{"compound": "O4 Sr2 Zr1", "space_group": "Pbam, No. 55", "system": "at 600 K", "method": "r²SCAN", "κph ∥ a [W/(m·K)]": 2.6, "lattice contribution to the b-axis thermal conductivity [W/(m·K)]": 2.8, "κ_lat (c axis) [W/(m·K)]": 4.5}
{"compound": "O6 Pd1 Te1 Ti1", "space_group": "P-31c, No. 163", "system": "at 300 K", "method": "r²SCAN", "κph ∥ a [W/(m·K)]": 9.5, "lattice contribution to the b-axis thermal conductivity [W/(m·K)]": 9.5, "κ_lat (c axis) [W/(m·K)]": 7.6}
{"compound": "Ba3NbP3O", "space_group": "Pnma", "system": "at 600 K", "method": "r2SCAN+rVV10", "κL [W/(m·K)]": 1.3, "κL (isotopically pure) [W/(m·K)]": 1.3, "polycrystalline lattice thermal conductivity (100 nm grain size) [W/(m·K)]": 0.94, "phonon thermal diffusivity Dph [mm²/s]": 0.95, "CV per unit volume [MJ/(m³ K)]": 1.34, "heat-capacity-weighted mean anharmonic linewidth relative to frequency (%)": 4.8}
{"compound": "BeS", "space_group": "P42/mnm", "system": "at 300 K", "method": "r²SCAN", "κL [W/(m·K)]": 67, "κL (isotopically pure) [W/(m·K)]": 70, "polycrystalline lattice thermal conductivity (100 nm grain size) [W/(m·K)]": 31, "phonon thermal diffusivity Dph [mm²/s]": 33, "CV per unit volume [MJ/(m³ K)]": 2.02, "heat-capacity-weighted mean anharmonic linewidth relative to frequency (%)": 0.45}
{"compound": "SrHgGeSe4", "space_group": "Ama2", "system": "at 300 K", "method": "r2SCAN+rVV10", "κL [W/(m·K)]": 0.55, "κL (isotopically pure) [W/(m·K)]": 0.55, "polycrystalline lattice thermal conductivity (100 nm grain size) [W/(m·K)]": 0.48, "phonon thermal diffusivity Dph [mm²/s]": 0.38, "CV per unit volume [MJ/(m³ K)]": 1.43, "heat-capacity-weighted mean anharmonic linewidth relative to frequency (%)": 7.5}
{"compound": "F6 Fe1 Ge1", "space_group": "P-1, No. 2", "system": "at 600 K", "method": "r2SCAN+U", "κph ∥ a [W/(m·K)]": 2.2, "lattice contribution to the b-axis thermal conductivity [W/(m·K)]": 2.2, "κ_lat (c axis) [W/(m·K)]": 2.5}
{"compound": "Au1 K3 Sn4", "space_group": "Pmmn, No. 59", "system": "at 300 K", "method": "r²SCAN", "κL [W/(m·K)]": 0.61, "κL (isotopically pure) [W/(m·K)]": 0.61, "polycrystalline lattice thermal conductivity (100 nm grain size) [W/(m·K)]": 0.50, "phonon thermal diffusivity Dph [mm²/s]": 0.54, "CV per unit volume [MJ/(m³ K)]": 1.12, "heat-capacity-weighted mean anharmonic linewidth relative to frequency (%)": 5.9}
{"compound": "Be2 Ge1 O7 Y2", "space_group": "P-421m, No. 113", "system": "at 300 K", "method": "r²SCAN", "κL [W/(m·K)]": 5.3, "κL (isotopically pure) [W/(m·K)]": 5.3, "polycrystalline lattice thermal conductivity (100 nm grain size) [W/(m·K)]": 3.4, "phonon thermal diffusivity Dph [mm²/s]": 2.0, "CV per unit volume [MJ/(m³ K)]": 2.59, "heat-capacity-weighted mean anharmonic linewidth relative to frequency (%)": 2.1}
{"compound": "Ca2 Mn1 Ni1 O6", "space_group": "P312, No. 149", "system": "at 600 K", "method": "r2SCAN+U", "κph ∥ a [W/(m·K)]": 3.3, "lattice contribution to the b-axis thermal conductivity [W/(m·K)]": 3.3, "κ_lat (c axis) [W/(m·K)]": 17}
{"compound": "Sr2PbO4-type manganese(II) orthogermanate", "system": "at 600 K", "method": "r2SCAN+U", "κph ∥ a [W/(m·K)]": 3.8, "lattice contribution to the b-axis thermal conductivity [W/(m·K)]": 3.5, "κ_lat (c axis) [W/(m·K)]": 6.1}
{"compound": "Cu2CdSnTe2S2", "space_group": "Fmm2", "system": "at 300 K", "method": "r2SCAN+rVV10", "κph ∥ a [W/(m·K)]": 4.2, "lattice contribution to the b-axis thermal conductivity [W/(m·K)]": 3.7, "κ_lat (c axis) [W/(m·K)]": 2.5}
{"compound": "ordered inverse spinel magnesium indate", "space_group": "P4122, No. 91", "system": "at 300 K", "method": "r²SCAN", "κL [W/(m·K)]": 15, "κL (isotopically pure) [W/(m·K)]": 15, "polycrystalline lattice thermal conductivity (100 nm grain size) [W/(m·K)]": 5.5, "phonon thermal diffusivity Dph [mm²/s]": 5.7, "CV per unit volume [MJ/(m³ K)]": 2.58, "heat-capacity-weighted mean anharmonic linewidth relative to frequency (%)": 1.2}
{"compound": "La1 O6 Sb1 Sr2", "space_group": "P21/c, No. 14", "system": "at 300 K", "method": "r²SCAN", "κL [W/(m·K)]": 2.3, "κL (isotopically pure) [W/(m·K)]": 2.3, "polycrystalline lattice thermal conductivity (100 nm grain size) [W/(m·K)]": 1.8, "phonon thermal diffusivity Dph [mm²/s]": 1.0, "CV per unit volume [MJ/(m³ K)]": 2.26, "heat-capacity-weighted mean anharmonic linewidth relative to frequency (%)": 3.3}
{"compound": "strontium metatantalate", "space_group": "C2/m, No. 12", "system": "at 600 K", "method": "r²SCAN", "κph ∥ a [W/(m·K)]": 3.1, "lattice contribution to the b-axis thermal conductivity [W/(m·K)]": 5.3, "κ_lat (c axis) [W/(m·K)]": 2.2}
{"compound": "Ag1 Mg1 P1", "space_group": "F-43m, No. 216", "system": "at 300 K", "method": "r²SCAN", "κL [W/(m·K)]": 3.0, "κL (isotopically pure) [W/(m·K)]": 3.0, "polycrystalline lattice thermal conductivity (100 nm grain size) [W/(m·K)]": 1.9, "phonon thermal diffusivity Dph [mm²/s]": 1.5, "CV per unit volume [MJ/(m³ K)]": 2.03, "heat-capacity-weighted mean anharmonic linewidth relative to frequency (%)": 4.0}
{"compound": "B4 Bi1 Ga3 O12", "space_group": "R32, No. 155", "system": "at 600 K", "method": "r²SCAN", "κL [W/(m·K)]": 3.3, "κL (isotopically pure) [W/(m·K)]": 3.3, "polycrystalline lattice thermal conductivity (100 nm grain size) [W/(m·K)]": 2.9, "phonon thermal diffusivity Dph [mm²/s]": 0.91, "CV per unit volume [MJ/(m³ K)]": 3.59, "heat-capacity-weighted mean anharmonic linewidth relative to frequency (%)": 3.4}